Computed values

At the GGA-PBEsol level, AgAuSn(100) surface (I4mm) (3.7 Å thick) shows a mean nearest-neighbor separation of 2.756 Å, a height difference between the highest and lowest nuclei in the film of 1.872 Å and a shortest interatomic distance of 2.749 Å. At the GGA-PBE level, a film with its surfaces parallel to the (001) planes of ScN (~9 Å thick, outermost Sc replaced by Al) shows a mean nearest-neighbor separation of 2.067 Å, a distance between the outermost atomic planes of 6.582 Å and a nearest-neighbor distance between a substituted site and the rest of the film of 1.990 Å. At the GGA-PBEsol level, the (11-20) surface of LaYO3 (P3m1) (7.6 Å film) shows a mean nearest-neighbor separation of 2.209 Å, a height difference between the highest and lowest nuclei in the film of 5.932 Å and a shortest interatomic distance of 2.133 Å. According to GGA-PBE, Ta3Ge2Si4(001) surface (C2) (6.7 Å thick) has a mean nearest-neighbor separation of 2.607 Å, a height difference between the highest and lowest nuclei in the film of 4.855 Å and a shortest interatomic distance of 2.539 Å. At the r²SCAN level, Pb2SnSe3(11-20) surface (P-3m1) (6.4 Å thick) shows a mean nearest-neighbor separation of 2.879 Å, a height difference between the highest and lowest nuclei in the film of 4.261 Å and a shortest interatomic distance of 2.780 Å. According to GGA-PBE, α-SnS(010) surface (4.0 Å thick) has a mean nearest-neighbor separation of 2.567 Å, a height difference between the highest and lowest nuclei in the film of 1.855 Å and a shortest interatomic distance of 2.567 Å. At the GGA-PBE level, a sheet of Sn4S5Te2Se shows a mean nearest-neighbor separation of 2.668 Å, a distance between the outermost atomic planes of 3.575 Å, a lattice constant a of 3.810 Å, a b-axis length of 13.23 Å, an average distance from Se to its 3 nearest neighbors of 2.735 Å and an average distance from Te to its 3 nearest neighbors of 2.918 Å. At the r²SCAN level, the (10-10) surface of Ti2HfCN2 (P-3m1) (10.7 Å film) shows a mean nearest-neighbor separation of 2.066 Å, a height difference between the highest and lowest nuclei in the film of 9.458 Å and a shortest interatomic distance of 1.971 Å. According to GGA-PBEsol, orthorhombic NiGe(001) surface (Pnma) (11.5 Å thick) has a mean nearest-neighbor separation of 2.329 Å, a height difference between the highest and lowest nuclei in the film of 10.28 Å and a shortest interatomic distance of 2.314 Å. At the GGA-PBE level, Al5PAs4(11-20) surface (R3m) (4.0 Å thick) shows a mean nearest-neighbor separation of 2.384 Å, a height difference between the highest and lowest nuclei in the film of 2.537 Å and a shortest interatomic distance of 2.303 Å. At the LDA level, Cu3Sn(0001) surface (P63/mmc) (6.3 Å thick) shows a mean nearest-neighbor separation of 2.583 Å, a height difference between the highest and lowest nuclei in the film of 4.581 Å and a shortest interatomic distance of 2.545 Å. At the GGA-PBE level, Ga4AlP5(100) surface (I-4m2) (3.9 Å thick) shows a mean nearest-neighbor separation of 2.305 Å, a height difference between the highest and lowest nuclei in the film of 2.680 Å and a shortest interatomic distance of 2.303 Å. According to GGA-PBE, a film with its surfaces parallel to the (110) planes of CoSi (~10 Å thick, outermost Co replaced by Pd) has a mean nearest-neighbor separation of 2.410 Å, a distance between the outermost atomic planes of 8.865 Å and a nearest-neighbor distance between a substituted site and the rest of the film of 2.448 Å. According to GGA-PBEsol, BaSrGa3Al(11-20) surface (P3m1) (4.4 Å thick) has a mean nearest-neighbor separation of 2.736 Å, a height difference between the highest and lowest nuclei in the film of 2.520 Å and a shortest interatomic distance of 2.409 Å. According to GGA-PBE, CuPt-ordered AlGaAs2(11-20) surface (R3m) (12.2 Å thick) has a mean nearest-neighbor separation of 2.473 Å, a height difference between the highest and lowest nuclei in the film of 10.67 Å and a shortest interatomic distance of 2.449 Å. According to GGA-PBEsol, Si3C(11-20) surface (R3m) (9.9 Å thick) has a mean nearest-neighbor separation of 1.999 Å, a height difference between the highest and lowest nuclei in the film of 9.908 Å and a shortest interatomic distance of 1.829 Å. At the r²SCAN level, TaMoC2(11-20) surface (P-6m2) (7.4 Å thick) shows a mean nearest-neighbor separation of 2.110 Å, a height difference between the highest and lowest nuclei in the film of 5.791 Å and a shortest interatomic distance of 2.000 Å. At the GGA-PBEsol level, W3GeSi5(100) surface (Fmm2) (4.6 Å thick) shows a mean nearest-neighbor separation of 2.540 Å, a height difference between the highest and lowest nuclei in the film of 3.101 Å and a shortest interatomic distance of 2.513 Å. At the GGA-PBEsol level, Co2AsSb(010) surface (Cm) (11.0 Å thick) shows a mean nearest-neighbor separation of 2.337 Å, a height difference between the highest and lowest nuclei in the film of 9.509 Å and a shortest interatomic distance of 2.207 Å. According to GGA-PBEsol, AgCu(11-20) surface (P3m1) (5.5 Å thick) has a mean nearest-neighbor separation of 2.509 Å, a height difference between the highest and lowest nuclei in the film of 4.214 Å and a shortest interatomic distance of 2.404 Å. At the GGA-PBEsol level, the (010) surface of Ti2CN (C2/m) (7.5 Å film) shows a mean nearest-neighbor separation of 2.038 Å, a height difference between the highest and lowest nuclei in the film of 6.073 Å and a shortest interatomic distance of 1.970 Å. According to GGA-PBEsol, ZrTiSi2(100) surface (Pmn21) (5.6 Å thick) has a mean nearest-neighbor separation of 2.487 Å, a height difference between the highest and lowest nuclei in the film of 3.886 Å and a shortest interatomic distance of 2.384 Å. At the r²SCAN level, an atomically thin sheet of Zn3PbSi2Cl18 shows a mean nearest-neighbor separation of 2.324 Å, a distance between the outermost atomic planes of 2.934 Å, a lattice constant a of 10.63 Å, an average distance from Pb to its 6 nearest neighbors of 2.549 Å and an average distance from Si to its 6 nearest neighbors of 2.225 Å. At the GGA-PBE level, rock-salt TiN(001) surface (Fm-3m) (12.7 Å thick) shows a mean nearest-neighbor separation of 2.075 Å, a height difference between the highest and lowest nuclei in the film of 10.72 Å and a shortest interatomic distance of 1.982 Å.